Simulation summary

* the transition state for diffusion of N into the Ru(10-10) surface, 1.4 N atoms/nm², between its most stable site up to 2.15 Å deep and that 2.15 to 4.3 Å deep: rev-vdW-DF2 z(N) − z(top atoms of clean surface) -2.96 Å, shortest N–Ru distance 1.83 Å, Bader charge on N -0.92 e
* atomic N on the Si-terminated C54-TiSi2(111) surface, axes a < b < c, the most weakly bound atom of an adsorbed layer of 4.4 N atoms/nm² (3 per cell), with the others left on the surface, most stable site: rev-vdW-DF2 (remark: the clean surface is partly reconstructed) z(N) − z(top atoms of clean surface) -0.02 Å, shortest N–Si distance 1.75 Å, shortest N–Ti distance 2.13 Å, r(N···N) to the closest other N in the layer 4.78 Å, Bader charge on N -2.03 e
* surface-bound atomic nitrogen on rhodium (111), the most weakly bound atom of an adsorbed layer of 10.6 N atoms/nm² (6 per cell), with the others left on the surface, most stable site: rev-vdW-DF2 (remark: metastable, as a structure with two adatoms bonded lies lower) z(N) − z(top atoms of clean surface) 1.32 Å, shortest N–Rh distance 1.89 Å, r(N···N) to the closest other N in the layer 2.69 Å, Bader charge on N -0.56 e
* saddle-point configuration for an inward N hop at the Al-terminated Al3Ta(110) surface, 1.4 N atoms/nm², between its most stable site up to 2.15 Å deep and that 2.15 to 4.3 Å deep: rev-vdW-DF2 z(N) − z(top atoms of clean surface) -2.66 Å, shortest N–Al distance 1.80 Å, shortest N–Ta distance 2.14 Å, Bader charge on N -2.20 e
* subsurface interstitial N under the Si-terminated MnP-type RhSi(011) surface, axes b < a < c, 1.3 N atoms/nm², most stable site 2.15 to 4.3 Å deep: rev-vdW-DF2 (remark: a whole plane shifted sideways, so it may depend on the slab's size) z(N) − z(top atoms of clean surface) -4.23 Å, shortest N–Si distance 1.71 Å, shortest N–Rh distance 2.01 Å, Bader charge on N -1.31 e
* N in place of one Zr atom 4.6 Å below the Si-terminated ZrSi2(021) surface, axes c < a < b, N relaxes off the site: rev-vdW-DF2 z(N) − z(top atoms of clean surface) -2.91 Å, N off-centering distance 1.79 Å, shortest N–Si distance 1.81 Å, Bader charge on N -2.17 e, maximum relaxation distance of any host atom 0.31 Å
* transition state for diffusion of N into the stepped Mo(321) surface, 1.8 N atoms/nm², between its most stable site up to 2.15 Å deep and that 2.15 to 4.3 Å deep: rev-vdW-DF2 z(N) − z(top atoms of clean surface) -3.95 Å, shortest N–Mo distance 1.94 Å, Bader charge on N -1.34 e
* transition state for diffusion of N into the Si-terminated tetragonal MoSi2(112) surface, the most weakly bound atom of an adsorbed layer of 4.8 N atoms/nm² (4 per cell), with the others left on the surface, between its most stable site on the surface and that up to 2.15 Å deep: rev-vdW-DF2 z(N) − z(top atoms of clean surface) -0.49 Å, shortest N–Si distance 1.71 Å, r(N···N) to the closest other N in the layer 2.61 Å, Bader charge on N -1.92 e
* Al/Ru-terminated RuAl(110) with one Al atom 4.2 Å below the surface replaced by N, N relaxes off the site: rev-vdW-DF2 z(N) − z(top atoms of clean surface) -4.22 Å, N off-centering distance 1.32 Å, shortest N–Al distance 1.97 Å, shortest N–Ru distance 2.00 Å, Bader charge on N -1.16 e, maximum relaxation distance of any host atom 0.30 Å
* atomic N on the W(110) surface, 1.8 N atoms/nm², most stable site: rev-vdW-DF2 z(N) − z(top atoms of clean surface) 1.16 Å, shortest N–W distance 1.99 Å, Bader charge on N -1.25 e
* transition state for N diffusion into Al/Sc-terminated Al3Sc(111), the most weakly bound atom of an adsorbed layer of 4.6 N atoms/nm² (4 per cell), with the others left on the surface, between its most stable site on the surface and that up to 2.15 Å deep: rev-vdW-DF2 z(N) − z(top atoms of clean surface) -1.15 Å, shortest N–Al distance 1.87 Å, shortest N–Sc distance 2.07 Å, r(N···N) to the closest other N in the layer 2.94 Å, Bader charge on N -2.13 e
* transition state for N diffusion into Ir(111), the most weakly bound atom of an adsorbed layer of 10.3 N atoms/nm² (6 per cell), with the others left on the surface, between its most stable site on the surface and that up to 2.15 Å deep: rev-vdW-DF2 z(N) − z(top atoms of clean surface) -0.02 Å, shortest N–Ir distance 1.83 Å, r(N···N) to the closest other N in the layer 3.21 Å, Bader charge on N -0.81 e